## Fe6Ni5Rh (Cmmm, no. 65)
r2SCAN results
magnetic moment: 1.79 μB per atom

## H2HfTe (R3m, no. 160)
r²SCAN shifted to the HSE06 gap results
refractive index in the long-wavelength limit: 3.95
ε∞: 15.6
real refractive index (589 nm): 3.78
double refraction at long wavelengths: 0.569
birefringence at a wavelength of 589 nm: 0.903
photon energy at which the direct absorption coefficient reaches 1 μm⁻¹: 1.32 eV

## P4Rb2SiZn3 (C222, no. 21)
r2SCAN results
energy offset between the first and second valence bands: 0.01 eV

## Au4BaBi2Ca (R-3m, no. 166)
r²SCAN+rVV10 results
plasma energy: 4.73 eV
root mean square (RMS) electron velocity on the Fermi surface: 7.16 ×10⁵ m/s
ρ0λ product: 16.5 ×10⁻¹⁶ Ω m²
minimum unscreened plasma frequency: 3.34 eV
max. plasma freq.: 5.29 eV
ρλ along the most favorable axis: 13.3 ×10⁻¹⁶ Ω m²